Calculated properties

| Formula | Symmetry | Case | lab value | Theory | Remark | Result |
|---|---|---|---|---|---|---|
| Ge1 Hf3 O8 | P312 | - | - | PBE | - | computed band gap 4.56 eV |
| Si4 Ta1 V2 Zr1 | Pmm2 | - | - | PET-OMat-S (machine-learned potential) | without LO-TO splitting | highest Γ-point phonon frequency 404 cm-1 |
| C1 N2 Ta6 | P-31m | P-31m-ordered, unlike-pair fraction 33% | - | rSCAN | - | average DOS within approximately ±0.4 eV of the Fermi level 0.293 states/eV per atom |
| Ga1 In3 N6 Sc2 | P4mm | under uniaxial strain of -2.4% in the [001] direction | - | PET-OMAD-S (machine-learned potential) | - | atomic volume 11.6 Å3/atom |
| ordered Mg0.5Cd0.5Co2O4 | F-43m | +0.75% biaxial strain parallel to (110) | - | CHGNet 0.3.0 (machine-learned potential) | - | atomic volume 10.5 Å3/atom |
| Fe7 Mn1 | P2/m | +3% biaxial (001) strain at constant perpendicular cell length | - | PBE | doubtful | strain energy per atom 25.71 meV atom⁻¹ |
| ordered Cd0.5Zn0.5Sn0.5Ge0.5O3 | R3 | - | - | MACE-MPA-0 (machine-learned potential) | - | atomic volume 11.9 Å3/atom |
| brezinaite (Cr3S4) | C2/m | - | - | HSE06 | not the ground state | computed band gap 0.00 eV |
| Co2 Ni1 Ru1 Si8 | Pmmm | +1.5% biaxial strain parallel to (001) | - | SCAN | - | average DOS within approximately ±0.4 eV of the Fermi level 0.327 states/eV per atom |
| Sb2 Te3 | - | sheet | - | PBEsol | - | electron affinity 4.26 eV |
| Tl2Te5 | I4/m | +0.8% biaxial strain in the (110) plane | - | PBEsol | - | strain energy per atom 0.495 meV atom⁻¹; mean in-plane normal stress in the tension-positive convention 0.362 GPa |
| ordered AlP0.5As0.5 | R3m | - | - | PBE | - | CBM effective mass 0.33 m_e |
| hexagonal Ge2Sb2Te5 | P-3m1 | +3.6% [0001]/[1-100] shear strain | - | rev-vdW-DF2 | - | strain energy per atom 4.306 meV atom⁻¹; shear component of the stress tensor 1.289 GPa |
| Nb3 S6 Se2 Sn1 | - | sheet, ε_biax = +1.5% in plane | - | PBEsol | - | work function Φ 5.39 eV |
| Ge | Ia-3 | at 4 GPa | - | revPBE | - | average DOS within approximately ±0.2 eV of the Fermi level 0.179 states/eV per atom |
| ordered WS0.75SeTe0.25 | P3m1 | - | - | rev-vdW-DF2 | - | atomic volume 20.2 Å3/atom |
| rhodochrosite (MnCO3) | - | - | - | rSCAN | not the ground state | total magnetic moment per atom 1.00 μ_B/atom |
| CsAuAgCl3 | Ama2 | +3.6% biaxial strain in the (001) plane | - | PBE | - | direction-averaged hole mass mh (harmonic mean) 3.861 m_e; strain energy per atom 2.785 meV atom⁻¹; mean in-plane normal stress in the tension-positive convention 0.321 GPa |
| Li2 Nb1 O6 Sb1 | P4/m | - | - | r2SCAN | - | atomic volume 11.2 Å3/atom |
| stannite Cu2CdSnS4 | I-42m | - | a = 5.586, c = 10.83 Å (298 K), density = 4.778 g/cm³ (stannite, 300 K, X-ray) | r2SCAN | - | unit cell dimension a 5.585 Å; lattice parameter c 10.88 Å; density 4.761 g/cc; average nearest-neighbor distance 2.357 Å; shortest Sn–neighbor distance in the first coordination shell 2.437 Å; largest Sn–ligand distance in the first coordination shell 2.437 Å |
| Cd1 Cr1 O10 V3 | C2/m | - | - | PBE+U | - | atomic volume 15.5 Å3/atom |
| Fe3 Ge1 O1 S4 | P-6m2 | - | - | SCAN | - | total magnetic moment per atom 1.33 μ_B/atom |
| La1 Sr1 | R-3m | - | - | MS2 | - | average DOS within approximately ±0.2 eV of the Fermi level 1.717 states/eV per atom; mean Fermi velocity ⟨vF⟩ 2.601 10⁵ m/s |
| Ni2 Pt1 | Immm | - | - | PBE | - | total magnetic moment per atom 0.57 μ_B/atom |
| ordered CsTlBr1.5Cl1.5 | Fmm2 | under uniaxial strain of +0.8% in the [010] direction | - | r²SCAN+D4 | - | CBM effective mass 0.28 m_e |
| ordered Ta0.25Nb0.75 | Fm-3m | -1% biaxial strain parallel to (001) | - | PET-OMAD-S (machine-learned potential) | - | strain energy per atom 1.534 meV atom⁻¹; mean in-plane normal stress in the tension-positive convention -1.444 GPa |
| La1 O6 Ru1 Sr2 | R-3 | - | - | PBE | - | E_f -2.37 eV/atom |
| ordered Hg0.5Zn0.5S0.5Se0.5 | R3m | +2% biaxial (0001) strain at constant perpendicular cell length | - | PBEsol | - | strain energy per atom 7.576 meV atom⁻¹; mean in-plane normal stress in the tension-positive convention 2.449 GPa |
| Nb1 O8 W3 | P2/m | - | - | PBE | - | average DOS within approximately ±0.4 eV of the Fermi level 0.397 states/eV per atom; shear modulus (VRH average) 135.2 GPa; E_VRH 347.9 GPa |
| ordered In0.25Ga0.75P0.75As0.25 | Cm | -3% biaxial strain parallel to (001) | - | GLLB-SC | - | computed direct gap Eg,dir 1.614 eV |
| Na8Li6Fe2O9 | P1 | - | - | PBE+U | - | E_f -1.67 eV/atom |
| N2 Nb1 V1 | P3m1 | - | - | PBE | without LO-TO splitting | highest Γ-point phonon frequency 629 cm-1 |